Simulation summary

| Crystal | Symmetry | Case | Method | Remark | Result |
|---|---|---|---|---|---|
| SrBiAsO6 | P312, #149 | -2.4% biaxial strain parallel to (0001) | HSE06 | without LO-TO splitting | ω_max(Γ) 702 cm^-1 |
| Ca2ZnWO6 | I4/m, #87 | - | HISS+SOC | - | lowest q = 0 optical phonon frequency ν_opt (minus sign if imaginary) -139.7 cm^-1 |